First-principles data

formula, case, functional, remark, "log10 of the reactive sticking coefficient at 300 °C, neglecting site blocking by the layer"
HCOOH* → HCOO* + H* on Mo(110) precovered with 2.7 CH2CHCH2/nm², surface cell area 1.12 nm², harmonic transition-state theory on RPBE//rev-vdW-DF2, "the barrier may be too high, as the path starts above the reactants' lowest state; any barrier to entering the layer is left out", -3.4
the reaction Ru(cymene)(tmm)* → Ru(CH2C(CH)CH2)(cymene)* + H* on Ru(0001) precovered with 5.0 H per nm², "1.59 nm² cell, cymene: p-cymene, tmm: trimethylenemethane", harmonic transition-state theory on rev-vdW-DF2, "this method missed its lab check on clean surfaces' barriers; the search may have missed a lower arrangement of the layer; any barrier to entering the layer is left out; may be too fast, as any rise to the separated fragments isn't counted", 0.0